Calculated properties

HSE06 + SOC gives conduction-band electrons in CdBeSe$_2$ (Pna2$_1$, no. 33) a S at carrier concentration 1e+18 cm⁻³ and T = 600 K of -373 μV/K, a S at carrier concentration 1e+19 cm⁻³ and T = 600 K of -187 μV/K and a S at carrier concentration 1e+20 cm⁻³ and T = 600 K of -59 μV/K.

r2SCAN + SOC predicts that conduction-band electrons in Ba$_2$MgS$_3$ (Pnma, no. 62) has a S at carrier concentration 1e+18 cm⁻³ and T = 600 K of -495 μV/K, a S at carrier concentration 1e+19 cm⁻³ and T = 600 K of -299 μV/K and a S at carrier concentration 1e+20 cm⁻³ and T = 600 K of -125 μV/K.

r2SCAN + SOC predicts that holes in Ca2Ag3TaO6 (C2/m) has a S at carrier concentration 1e+18 cm⁻³ and T = 600 K of 842 μV/K, a S at carrier concentration 1e+19 cm⁻³ and T = 600 K of 644 μV/K, a S at carrier concentration 1e+20 cm⁻³ and T = 600 K of 445 μV/K and a S at carrier concentration 1e+21 cm⁻³ and T = 600 K of 246 μV/K.

r2SCAN + SOC gives conduction-band electrons in Ba$_2$Sc$_2$O$_5$ (Pbam, no. 55) a S at carrier concentration 1e+18 cm⁻³ and T = 600 K of -619 μV/K, a S at carrier concentration 1e+19 cm⁻³ and T = 600 K of -422 μV/K, a S at carrier concentration 1e+20 cm⁻³ and T = 600 K of -234 μV/K and a S at carrier concentration 1e+21 cm⁻³ and T = 600 K of -85 μV/K.

HSE06 + SOC gives conduction-band electrons in Ca$_4$Sb$_2$S (I$\bar{4}$2d, no. 122) a S at carrier concentration 1e+18 cm⁻³ and T = 600 K of -656 μV/K, a S at carrier concentration 1e+19 cm⁻³ and T = 600 K of -460 μV/K, a S at carrier concentration 1e+20 cm⁻³ and T = 600 K of -278 μV/K and a S at carrier concentration 1e+21 cm⁻³ and T = 600 K of -142 μV/K.

r2SCAN + SOC gives conduction-band electrons in Rb$_2$Si$_4$O$_9$ (P6$_3$/m, no. 176) a S at carrier concentration 1e+18 cm⁻³ and T = 600 K of -477 μV/K, a S at carrier concentration 1e+19 cm⁻³ and T = 600 K of -282 μV/K and a S at carrier concentration 1e+20 cm⁻³ and T = 600 K of -112 μV/K.

HSE06 + SOC gives p-type conduction in MgTiN$_2$ (R$\bar{3}$m, no. 166) a S at carrier concentration 1e+18 cm⁻³ and T = 600 K of 592 μV/K, a S at carrier concentration 1e+19 cm⁻³ and T = 600 K of 395 μV/K, a S at carrier concentration 1e+20 cm⁻³ and T = 600 K of 208 μV/K and a S at carrier concentration 1e+21 cm⁻³ and T = 600 K of 95 μV/K.

r2SCAN + SOC predicts that conduction-band electrons in Zn$_2$SiS$_4$ (I$\bar{4}$2m, no. 121) has a S at carrier concentration 1e+18 cm⁻³ and T = 600 K of -465 μV/K, a S at carrier concentration 1e+19 cm⁻³ and T = 600 K of -272 μV/K, a S at carrier concentration 1e+20 cm⁻³ and T = 600 K of -124 μV/K and a S at carrier concentration 1e+21 cm⁻³ and T = 600 K of -88 μV/K.

r2SCAN + SOC gives conduction-band electrons in Mg$_5$Se$_4$S (Immm, no. 71) a S at carrier concentration 1e+18 cm⁻³ and T = 600 K of -531 μV/K, a S at carrier concentration 1e+19 cm⁻³ and T = 600 K of -334 μV/K, a S at carrier concentration 1e+20 cm⁻³ and T = 600 K of -151 μV/K and a S at carrier concentration 1e+21 cm⁻³ and T = 600 K of -47 μV/K.

DFT-HSE06 gives p-type conduction in monoclinic fergusonite-type holmium orthoniobate a S at carrier concentration 1e+18 cm⁻³ and T = 600 K of 733 μV/K, a S at carrier concentration 1e+19 cm⁻³ and T = 600 K of 535 μV/K, a S at carrier concentration 1e+20 cm⁻³ and T = 600 K of 340 μV/K and a S at carrier concentration 1e+21 cm⁻³ and T = 600 K of 170 μV/K.

r2SCAN + SOC gives holes in SmOF (R-3m) a S at carrier concentration 1e+18 cm⁻³ and T = 600 K of 772 μV/K, a S at carrier concentration 1e+19 cm⁻³ and T = 600 K of 574 μV/K, a S at carrier concentration 1e+20 cm⁻³ and T = 600 K of 376 μV/K and a S at carrier concentration 1e+21 cm⁻³ and T = 600 K of 178 μV/K.

r2SCAN + SOC predicts that p-type conduction in weberite-type Y$_3$TaO$_7$ (C222$_1$, no. 20) has a S at carrier concentration 1e+18 cm⁻³ and T = 600 K of 697 μV/K, a S at carrier concentration 1e+19 cm⁻³ and T = 600 K of 499 μV/K, a S at carrier concentration 1e+20 cm⁻³ and T = 600 K of 305 μV/K and a S at carrier concentration 1e+21 cm⁻³ and T = 600 K of 138 μV/K.

r2SCAN + SOC predicts that electrons in Be2TeSe (P-4m2) has a S at carrier concentration 1e+18 cm⁻³ and T = 600 K of -470 μV/K, a S at carrier concentration 1e+19 cm⁻³ and T = 600 K of -278 μV/K and a S at carrier concentration 1e+20 cm⁻³ and T = 600 K of -130 μV/K.

r2SCAN + SOC predicts that conduction-band electrons in Ca$_3$SeO$_6$ (R$\bar{3}$, no. 148) has a S at carrier concentration 1e+18 cm⁻³ and T = 600 K of -558 μV/K, a S at carrier concentration 1e+19 cm⁻³ and T = 600 K of -362 μV/K, a S at carrier concentration 1e+20 cm⁻³ and T = 600 K of -179 μV/K and a S at carrier concentration 1e+21 cm⁻³ and T = 600 K of -55 μV/K.

HSE06 + SOC predicts that conduction-band electrons in C$_{10}$H$_{24}$BrN$_2$NaO$_5$ (C2, no. 5) has a S at carrier concentration 1e+18 cm⁻³ and T = 600 K of -675 μV/K, a S at carrier concentration 1e+19 cm⁻³ and T = 600 K of -478 μV/K, a S at carrier concentration 1e+20 cm⁻³ and T = 600 K of -288 μV/K and a S at carrier concentration 1e+21 cm⁻³ and T = 600 K of -132 μV/K.

HSE06 + SOC gives conduction-band electrons in Ag$_2$Ga$_2$Se$_3$S (C2, no. 5) a S at carrier concentration 1e+18 cm⁻³ and T = 600 K of -336 μV/K, a S at carrier concentration 1e+19 cm⁻³ and T = 600 K of -156 μV/K and a S at carrier concentration 1e+20 cm⁻³ and T = 600 K of -48 μV/K.

r2SCAN + SOC gives conduction-band electrons in K$_6$Si$_2$O$_7$ (P2$_1$/c, no. 14) a S at carrier concentration 1e+18 cm⁻³ and T = 600 K of -491 μV/K, a S at carrier concentration 1e+19 cm⁻³ and T = 600 K of -296 μV/K and a S at carrier concentration 1e+20 cm⁻³ and T = 600 K of -122 μV/K.

HSE06 + SOC predicts that p-type conduction in Cu$_2$MgSiSe$_2$S$_2$ (Fmm2, no. 42) has a S at carrier concentration 1e+18 cm⁻³ and T = 600 K of 673 μV/K, a S at carrier concentration 1e+19 cm⁻³ and T = 600 K of 476 μV/K, a S at carrier concentration 1e+20 cm⁻³ and T = 600 K of 294 μV/K and a S at carrier concentration 1e+21 cm⁻³ and T = 600 K of 154 μV/K.

r2SCAN + SOC predicts that p-type conduction in NdOCl (neodymium oxide chloride) (P4/nmm, no. 129) has a S at carrier concentration 1e+18 cm⁻³ and T = 600 K of 839 μV/K, a S at carrier concentration 1e+19 cm⁻³ and T = 600 K of 641 μV/K, a S at carrier concentration 1e+20 cm⁻³ and T = 600 K of 443 μV/K and a S at carrier concentration 1e+21 cm⁻³ and T = 600 K of 247 μV/K.

r2SCAN + SOC predicts that hole carriers in UH12C8O6 (P-1, #2) has a S at carrier concentration 1e+18 cm⁻³ and T = 600 K of 751 μV/K, a S at carrier concentration 1e+19 cm⁻³ and T = 600 K of 553 μV/K, a S at carrier concentration 1e+20 cm⁻³ and T = 600 K of 354 μV/K and a S at carrier concentration 1e+21 cm⁻³ and T = 600 K of 155 μV/K.

r2SCAN + SOC predicts that conduction-band electrons in GaGeAsSe (P3m1, no. 156) (remark: The undoped crystal's own electrons and holes change the coefficient by 10 μV/K or more up to 10¹⁸ per cm³ at 900 K, and the second set's often at heavier doping and lower temperature too. Those values hang on the gap, and on giving electrons and holes the same relaxation time. r2SCAN usually makes a gap too narrow. HSE06 gives these bands a gap of 1.10 eV) has a S at carrier concentration 1e+18 cm⁻³ and T = 600 K of -595 μV/K, a S at carrier concentration 1e+19 cm⁻³ and T = 600 K of -400 μV/K, a S at carrier concentration 1e+20 cm⁻³ and T = 600 K of -219 μV/K and a S at carrier concentration 1e+21 cm⁻³ and T = 600 K of -87 μV/K.

HSE06 + SOC gives holes in PbTi2O5 (Pmmn) a S at carrier concentration 1e+18 cm⁻³ and T = 600 K of 705 μV/K, a S at carrier concentration 1e+19 cm⁻³ and T = 600 K of 506 μV/K, a S at carrier concentration 1e+20 cm⁻³ and T = 600 K of 310 μV/K and a S at carrier concentration 1e+21 cm⁻³ and T = 600 K of 131 μV/K.

HSE06 + SOC gives electrons in InOF (Fddd) a S at carrier concentration 1e+18 cm⁻³ and T = 600 K of -419 μV/K, a S at carrier concentration 1e+19 cm⁻³ and T = 600 K of -227 μV/K and a S at carrier concentration 1e+20 cm⁻³ and T = 600 K of -77 μV/K.

r2SCAN + SOC predicts that holes in CsICl2 (R-3m) has a S at carrier concentration 1e+18 cm⁻³ and T = 600 K of 765 μV/K, a S at carrier concentration 1e+19 cm⁻³ and T = 600 K of 566 μV/K, a S at carrier concentration 1e+20 cm⁻³ and T = 600 K of 369 μV/K and a S at carrier concentration 1e+21 cm⁻³ and T = 600 K of 173 μV/K.

HSE06 + SOC gives conduction-band electrons in double perovskite NaBa$_2$IO$_6$ a S at carrier concentration 1e+18 cm⁻³ and T = 600 K of -492 μV/K, a S at carrier concentration 1e+19 cm⁻³ and T = 600 K of -297 μV/K and a S at carrier concentration 1e+20 cm⁻³ and T = 600 K of -124 μV/K.

r2SCAN + SOC gives p-type conduction in WMo$_2$Se$_4$S$_2$ (P3m1, no. 156) (remark: The undoped crystal's own electrons and holes change the coefficient by 10 μV/K or more up to 10¹⁹ per cm³ at 900 K, and the second set's often at heavier doping and lower temperature too. Those values hang on the gap, and on giving electrons and holes the same relaxation time. r2SCAN usually makes a gap too narrow. HSE06 gives these bands a gap of 1.13 eV) a S at carrier concentration 1e+18 cm⁻³ and T = 600 K of 594 μV/K, a S at carrier concentration 1e+19 cm⁻³ and T = 600 K of 401 μV/K, a S at carrier concentration 1e+20 cm⁻³ and T = 600 K of 222 μV/K and a S at carrier concentration 1e+21 cm⁻³ and T = 600 K of 91 μV/K.

r2SCAN + SOC predicts that holes in BaTeO3 (P21/m) has a S at carrier concentration 1e+18 cm⁻³ and T = 600 K of 757 μV/K, a S at carrier concentration 1e+19 cm⁻³ and T = 600 K of 559 μV/K, a S at carrier concentration 1e+20 cm⁻³ and T = 600 K of 360 μV/K and a S at carrier concentration 1e+21 cm⁻³ and T = 600 K of 160 μV/K.

r2SCAN + SOC predicts that conduction-band electrons in LaMg$_2$NbN$_4$ (Pmn2$_1$, no. 31) has a S at carrier concentration 1e+18 cm⁻³ and T = 600 K of -545 μV/K, a S at carrier concentration 1e+19 cm⁻³ and T = 600 K of -348 μV/K, a S at carrier concentration 1e+20 cm⁻³ and T = 600 K of -166 μV/K and a S at carrier concentration 1e+21 cm⁻³ and T = 600 K of -85 μV/K.

HSE06 + SOC gives p-type conduction in wolframite-type magnesium molybdate a S at carrier concentration 1e+18 cm⁻³ and T = 600 K of 812 μV/K, a S at carrier concentration 1e+19 cm⁻³ and T = 600 K of 613 μV/K, a S at carrier concentration 1e+20 cm⁻³ and T = 600 K of 415 μV/K and a S at carrier concentration 1e+21 cm⁻³ and T = 600 K of 220 μV/K.

r2SCAN + SOC predicts that holes in Ba3Ta2S8 (P2/m) (remark: The undoped crystal's own electrons and holes change the coefficient by 10 μV/K or more up to 10¹⁸ per cm³ at 900 K, and the second set's often at heavier doping and lower temperature too. Those values hang on the gap, and on giving electrons and holes the same relaxation time. r2SCAN usually makes a gap too narrow. HSE06 gives these bands a gap of 1.36 eV) has a S at carrier concentration 1e+18 cm⁻³ and T = 600 K of 590 μV/K, a S at carrier concentration 1e+19 cm⁻³ and T = 600 K of 393 μV/K, a S at carrier concentration 1e+20 cm⁻³ and T = 600 K of 205 μV/K and a S at carrier concentration 1e+21 cm⁻³ and T = 600 K of 87 μV/K.

HSE06 + SOC gives conduction-band electrons in AgBi$_2$RhO$_6$ (R3, no. 146) a S at carrier concentration 1e+18 cm⁻³ and T = 600 K of -657 μV/K, a S at carrier concentration 1e+19 cm⁻³ and T = 600 K of -467 μV/K, a S at carrier concentration 1e+20 cm⁻³ and T = 600 K of -273 μV/K and a S at carrier concentration 1e+21 cm⁻³ and T = 600 K of -105 μV/K.

HSE06 + SOC predicts that p-type conduction in double perovskite tricalcium tellurate has a S at carrier concentration 1e+18 cm⁻³ and T = 600 K of 828 μV/K, a S at carrier concentration 1e+19 cm⁻³ and T = 600 K of 630 μV/K, a S at carrier concentration 1e+20 cm⁻³ and T = 600 K of 431 μV/K and a S at carrier concentration 1e+21 cm⁻³ and T = 600 K of 233 μV/K.